Si(110)-Cl surface, reaction GeH4(g) + Cl* → H* + GeH3Cl(g) (exchange with a surface group; the two bonds swap partners) at a surface Si atom, in-plane supercell area 1.25 nm²; RPBE//r2SCAN+rVV10 (remark: not checked against measurements; includes the strain of a crowded layer); activation barrier (from the adsorbed state) 2.89 eV; transition-state energy (relative to the separated reactants) 2.98 eV; reverse barrier (from the adsorbed products) 3.46 eV; overall barrier (largest rise from any state to a later one, desorption included) 2.98 eV
amorphous SiO2 surface bearing 4.1 OH groups per nm², reaction WF6 → WF5* + F* (opening one of the surface's Si-O bonds), in-plane cell area 1.45 nm²; HSE06-D3(BJ)//r2SCAN+rVV10 (remark: r2SCAN+rVV10 missed its lab check on barriers; one patch of a glass that a learned potential made; the slab has a lower form); activation barrier (from the adsorbed state) 1.07 eV; transition-state energy (relative to the separated reactants) 0.44 eV